1. CdZn<sub>2</sub>SSe<sub>2</sub> (space group Cm, no. 8): PET-OMAD-S (machine-learned potential) (remark: without LO-TO splitting) highest phonon wavenumber at q = 0 (without LO–TO splitting) 299 cm⁻¹
2. Bi<sub>5</sub>SbSeTe<sub>8</sub>, 2D sheet: PBE+D3(BJ) ionization potential (IP) 5.25 eV
3. Ag<sub>2</sub>CuIn (space group P3m1, no. 156), (11-20)-oriented surface, 6.0-Å-thick slab: PBEsol γ<sub>surf</sub> 0.78 J/m^2
4. InAuSb<sub>2</sub> (space group R3m, no. 160), (11-20)-oriented surface, 4.5-Å-thick slab: PBE ⟨d<sub>NN</sub>⟩ 2.686 angstrom, film thickness measured between the outermost atomic centers 3.276 angstrom, separation of the closest pair of atoms 2.630 angstrom
5. LiOsO<sub>3</sub> (lithium osmate) (space group R-3c, no. 167), (11-20)-oriented surface, 10.2-Å-thick slab: PBEsol γ<sub>surf</sub> 1.43 J/m^2
6. BiSbSe3, sheet: PBE calculated band-gap energy 0.63 eV
7. TaSTe (space group F-43m, no. 216), (001)-oriented surface, 16.0-Å-thick slab: LDA (remark: doubtful: it includes the strain energy of another functional's geometry) γ<sub>surf</sub> 0.60 J/m^2
8. NbMo<sub>2</sub> (space group Fmmm, no. 69), (010)-oriented surface, 9.0-Å-thick slab: PBEsol ⟨d<sub>NN</sub>⟩ 2.688 angstrom, film thickness measured between the outermost atomic centers 6.794 angstrom, separation of the closest pair of atoms 2.652 angstrom